Calculated properties

With r²SCAN, we obtain for the (110) surface of Ba4Rh6O19 in I23 a surface energy σ of 0.9 J/m^2.